DFT results

crystal & space group & system & theory & remark & result \\
\hline
w-aluminum nitride & - & N vacancy (V$_\text{N}$), charge 0, spin 1/2, about Cs symmetry, nucleus: Al with 4 N at 1.88 to 1.89 Å, 3.05 Å from the atom with the most spin & DD-PBE0 on HSE06 geometries & the isotropic part lacks core polarization & ²⁷Al isotropic hyperfine coupling constant 20.4 MHz; ²⁷Al dipolar hyperfine coupling b (A$_∥$ = a$_{iso}$ + 2b) 1.68 MHz \\
4H-silicon carbide & - & O-vacancy pair (O$_\text{C}$–V$_\text{Si}$), 4H polytype, charge 0, spin 1, on the hexagonal site of C and the quasi-cubic site of Si, about Cs symmetry, nucleus: C with 3 Si at 1.82 to 1.83 Å, 3.3 Å from the atom with the most spin & r²SCAN on HSE06 geometries & - & net spin within the atom's Voronoi cell 0.426 electrons \\
[Ge(OH)$_3$(H$_2$O)$_2$]+ in water & - & trigonal bipyramidal, S = 0 & B3LYP-D4/C-PCM with 12 explicit outer waters & - & d$_{avg}$(Ge–OH) 1.785 Å; mean Ge–O(H2O) bond length 1.994 Å; avg. no. of H-bonds donated to outer H₂O 7; mean number of H-bonds accepted by the solute from the outer waters 4.5 \\
a-In–Ga–Zn–O with cation ratio In:Ga:Zn = 1:3:6 & - & O atom (bonded to 1 Ga and 4 Zn at 1.84 to 2.49 Å), quenched sample no. 2, free of defects & r²SCAN & such values missed their lab check; a learned potential made the glass; the sign means little, as η is near 1 & nuclear quadrupole coupling constant C_Q of ¹⁷O 2.68 MHz; EFG asymmetry parameter η 0.96 \\
SiHF$_3$(a) → SiF$_3$(a) + H(a) on the Ir(211) facet & - & - & harmonic transition-state theory on optB88-vdW//rev-vdW-DF2 & the same calculation in rev-vdW-DF2 missed its lab check on barriers; it probably has a faster way to split; DFT didn't follow the whole path & log₁₀ of the forward rate constant k$_f$ (s⁻¹) at 200 °C 4.6; log₁₀ of the forward rate constant k$_f$ (s⁻¹) at 300 °C 5.9; log₁₀ of the forward rate constant k$_f$ (s⁻¹) at 400 °C 6.7; common logarithm of the rate constant of the back reaction in s⁻¹ per site, at 300 °C and unit coverages -8.5; log10 of the fraction of gas-phase collisions with the surface that lead to reaction at 300 °C -6.5 \\
strained Si$_{0.25}$Ge$_{0.75}$(001)-(2×1):H, lattice-matched in plane to Si (−3.0%), with the reaction site excluded from the H coverage & - & reaction Si2H6(g) → SiH3* + SiH3* (dissociative adsorption) at the two atoms of one dimer (bare Si and bare Si), 2.36 nm² simulation cell & rev-vdW-DF2//r²SCAN+rVV10 & r2SCAN+rVV10 missed its lab check on barriers; one random arrangement of the alloy & energy barrier measured from the adsorbed state 0.44 eV; apparent barrier referenced to separated reactants 0.00 eV; reverse barrier height E$_b$,rev 2.35 eV; max(E$_j$ − E$_i$) over all states i and later states j of the reaction path 0.44 eV \\
amorphous InGaZnO4 of low density (5.24 g/cm³) & - & In atom (bonded to 5 O; to 6 O without the defect; 2.36 Å from the defect) at an O vacancy (charge 0; the missing O was bonded to 2 In and 1 Ga; nearest metals In at 2.4 Å, In at 2.5 Å, Ga at 3.1 Å, Ga at 3.4 Å and In at 3.5 Å) & LAK on r²SCAN geometries & such values missed their lab check, which had only other elements; a learned potential made the glass & indium-115 quadrupolar coupling C_Q 119 MHz \\
the gas-phase reaction Cr(C2Me2)(CO)5 → Cr(C2Me2)(CO)4 + CO & - & C2Me2: 2-butyne & a collision-limit estimate on r²SCAN-D4//PBE0-D3(BJ) & not checked against measurements & log10 of an upper bound on the high-pressure rate constant in s⁻¹ at 200 °C 9.2; log10 of an upper bound on the high-pressure rate constant in s⁻¹ at 300 °C 10.6; log10 of an upper bound on the high-pressure rate constant in s⁻¹ at 400 °C 11.6 \\
Re & P63/mmc & - & r²SCAN & - & unit-cell parameter a 2.765 Å; unit-cell parameter c 4.474 Å \\
Si$_3$H$_8$(ads) → SiH$_3$SiH$_2$(ads) + SiH$_3$(ads) on NiSi(010) (Ni–Si termination, axis order b < a < c) & - & - & optB88-vdW//rev-vdW-DF2 & the same calculation in rev-vdW-DF2 missed its lab check & apparent activation barrier, referenced to the gas-phase reactant -0.60 eV \\
hcp Ti bicrystal boundary of symmetric tilt type, GB plane (10$\bar{1}$2), tilt axis [1$\bar{2}$10] & - & - & r²SCAN + Landauer transport & this method missed its lab check & specific resistance 0.898 fΩ m²; 1 − T̄ (T̄ = mean electron transmission probability) 36.8 %; G/A (Landauer) 0.4102 ×10¹⁵ S/m² \\
neutral S atom interacting with a neutral Sr atom in vacuum & - & lowest-energy state found, with respect to the isolated atoms & scalar-relativistic r²SCAN & not checked against measurements & interaction energy ΔE$_{int}$ at 1.8 Å 1.990 eV; interaction energy ΔE$_{int}$ at 2 Å -1.874 eV; interaction energy ΔE$_{int}$ at 2.2 Å -3.552 eV \\
copper (Cu) & Fm$\bar{3}$m, #225 & Mn-N pair (Mn on Cu's site and interstitial N), 1.85 Å pair in a 108-site cell, 4 host atoms common to both first shells, N–Cu coordination number 5 & PBEsol on rescaled r²SCAN geometries & not checked against measurements & pair binding energy (positive when binding is favorable) 0.801 eV \\
gaseous HfCl(OMe)2 & - & name: chlorodimethoxohafnium & r²SCAN-D4//ωB97X-D3(BJ) & not checked against measurements & first vertical ionization energy 6.87 eV; IP_ad 6.53 eV; EA_vert 0.43 eV; adiabatic electron affinity (AEA) 0.46 eV; vertical detachment energy of the anion 0.53 eV \\
CCHCHCHCHC adsorbed on Ru(0001) & - & - & r²SCAN+rVV10//rev-vdW-DF2 & the same calculation in rev-vdW-DF2 missed its lab check & E$_f$ (vs. CH$_4$(g), H$_2$(g)) 5.47 eV \\
ZrO$_2$ with the monoclinic P21/c structure and dual cation substitution by Ca (3.12%) and Nb (6.25%) & - & zero external stress, random alloy modelled by one Zr$_{29}$Nb$_2$CaO$_{64}$ SQS & DFT-LDA & not checked against measurements & average high-frequency dielectric constant ε$_∞$ 5.38 \\
fluorinated silica glass (SiOF) at 7 at.% F (simulated as Si$_{36}$F$_8$O$_{68}$) & - & reaction Si-F + H2 → Si-H + HF of one molecule with one Si-F bond, at one 1.59 Å bond picked as typical, with the attacked Si bonded to 1 F and 3 O, and the leaving F to 1 Si, in the product & r²SCAN+rVV10 & the glass is a bond-switching model & attacked-Si Bader charge 3.12 e; Bader charge on the attacking H atom of the molecule -0.65 e \\
a-HfO$_2$ on a-In$_3$GaZn$_2$O$_8$ & - & Ga atom (bonded to 4 O at 1.79 to 1.95 Å; 6.1 Å from the defect's centre; 1.1 Å into the amorphous In3GaZn2O8 from the interface) at an O vacancy with added H (charge +3; 0.3 Å into the amorphous HfO2 from the interface) in a stack & HSE06 ΔSCF & atoms' shifts narrowly missed their lab check; one small model of the interface; includes a wider rearrangement of the stack; atoms move off their sites; the passivant doesn't stay bonded at the defect & Ga 2p core-level shift (CLS) referenced to the same atom in the defect-free cell 0.59 eV \\
monoclinic hafnium oxide & - & interstitial Ag (Ag$_\text{i}$) & r²SCAN & - & Q$_{Bader}$(Ag), q = +3 1.08 e; Q$_{Bader}$(Ag), q = +2 0.83 e; Q$_{Bader}$(Ag), q = +1 0.52 e; Q$_{Bader}$(Ag), q = -1 -0.26 e \\
amorphous HfO2 between TaN(001) electrodes & - & Hf atom (bonded to 6 O at 2.02 to 2.31 Å and 1 N at 2.36 Å; 2.3 Å into the amorphous HfO2 from the electrode's outer plane) in a stack & r²SCAN ΔSCF & atoms' shifts narrowly missed their lab check; one small model of the interface; a final state screened by an electron from the metal, up to 1 eV under the poorly screened one; the oxide's binding energies are probably too high & Hf 4f BE shift vs. HfF$_4$(g) (solid from E$_F$, gas from E$_{vac}$) -8.15 eV \\
amorphous In-Ga-Zn oxide (In:Ga:Zn = 2:1:2) & - & O atom (bonded to 3 In and 1 Zn; 2.83 Å from the defect) at an O vacancy (charge 0; the missing O was bonded to 2 In and 2 Zn; nearest metals Zn at 1.8 Å, In at 1.9 Å, Zn at 2.2 Å, In at 2.5 Å and In at 2.9 Å) & LAK on r²SCAN geometries & such values missed their lab check; a learned potential made the glass; it may ionize in a larger cell & nuclear quadrupole coupling constant C_Q of ¹⁷O -1.54 MHz \\
isolated Ir adatom on the clean (001) surface of tetragonal β-Mo$_2$N-type W$_2$N & - & - & rev-vdW-DF2 & the same calculation in r2SCAN+rVV10 missed its lab check on barriers; the adatom is metastable, as it's lower once it enters or rearranges the surface; the surface is metastable, as it has a lower form & lowest-barrier direction's hop activation energy 1.519 eV; hopping diffusion barrier along the second easiest direction 1.565 eV \\
gaseous ZnS⁻ & - & doublet, anion of: zinc monosulfide & ωB97X-D3(BJ) & - & zero-point vibrational energy 0.025 eV; harmonic frequency 409 cm⁻¹ \\
gaseous WOCl4(PMe3) & - & name: tetrachlorooxo(trimethylphosphine)tungsten & ωB97X-D3(BJ) & - & R_W–O 1.686 Å; min. W-Cl distance (centre to ligand) 2.272 Å; maximum centre-to-ligand W–Cl distance 2.453 Å; R_W–P 2.561 Å; smallest chlorine–tungsten–chlorine angle 85 °; largest ∠Cl–W–Cl 163 ° \\